Computed values

| formula | case | theory | remark | result |
|---|---|---|---|---|
| a free-standing (-111) film of 6 cation layers cut from monoclinic (P21/c) ZrO2 | bare, doped with 2 Al for Zr and 1 O vacancy per 44 Å² cell, dopants in the outermost cation layer | one-shot HSE06 on r2SCAN+rVV10 orbitals and geometries | not checked against measurements; the k-mesh can miss a band edge | IE (dopant-side face) 7.46 eV; ionization energy (IE) on the side opposite the dopants 7.34 eV; electron affinity of the surface near the dopants 2.63 eV; electron affinity (EA) at the face farther from the dopants 2.52 eV; calculated bandgap energy (counting any surface states) 4.82 eV |
| substrate-free (001) film of beta-Ga$_2$O$_3$ (C2/m) made up of 5 cationic layers | bare slab, Miller indices for a 12.2 × 3.0 × 5.8 Å cell | one-shot HSE06 on r2SCAN+rVV10 orbitals and geometries | not checked against measurements; the k-mesh can miss a band edge | IP (surface with the higher vacuum level) 7.97 eV; lower of the two faces' vacuum levels minus the valence band edge energy 7.82 eV; electron affinity (E$_{vac}$ − E$_C$), higher-E$_{vac}$ face 5.17 eV; E$_{vac}$ − E$_{CBM}$ on the side where the vacuum level is lower 5.02 eV; calculated bandgap energy (counting any surface states) 2.80 eV |
| a free-standing (010) film of 4 cation layers cut from polar orthorhombic (Pca21) ZrO2 | polar axis c, bare | one-shot HSE06 on r2SCAN+rVV10 orbitals and geometries | this method missed its lab check; the k-mesh can miss a band edge | ionisation energy from the bulk band edge (mean of both faces) 8.38 eV |
| unsupported 8-cation-layer (011) slab cleaved from ferroelectric o-HfO$_2$ (Pca21) | polar axis [001], H$_2$O-covered surfaces (3 H$_2$O/37 Å² each) | r2SCAN+rVV10 | the same calculation in HSE06 missed its lab check; sensitive to the arrangement of H; the k-mesh can miss a band edge | ionisation potential from the bulk valence band maximum at the positively polarised face 5.42 eV; bulk-referenced ionization potential of the negatively polarized surface 7.93 eV |
| unsupported 8-cation-layer (011) slab cleaved from ferroelectric o-Hf$_{0.5}$Zr$_{0.5}$O$_2$ (Pca21) | polar axis along [001], Hf and Zr ordered in alternate layers, 1×2 supercell, OH⁻ and H⁺ adsorbed on the positive and negative faces respectively, 1 of each per 75 Å² | one-shot HSE06 on r2SCAN+rVV10 orbitals and geometries | not checked against measurements; sensitive to the arrangement of H; the k-mesh can miss a band edge | ionization potential of the positively poled surface 6.74 eV; ionization potential of the negatively polarized surface 7.37 eV; χ (P⁺ surface) 1.98 eV; EA (negative polar face) 2.62 eV; calculated bandgap energy (counting any surface states) 4.76 eV |
| freestanding anatase (I41/amd) TiO$_2$ (001) slab with 6 cation layers | 2×2 slab model with a 57 Å² cross section, 8 H$_2$O added to each of its two faces | one-shot HSE06 on r2SCAN+rVV10 orbitals and geometries | this method missed its lab check; some molecules are loosely bound and turn easily; sensitive to the arrangement of H; the k-mesh can miss a band edge | ionisation energy from the bulk band edge (mean of both faces) 7.12 eV |
| (10$\bar{1}$0) slab in vacuum with 4 cation layers cleaved from bulk wurtzite AlN (space group P6_3mc) | unpassivated | r2SCAN+rVV10 | the same calculation in HSE06 missed its lab check; the k-mesh can miss a band edge | ionisation energy from the bulk band edge (mean of both faces) 6.29 eV |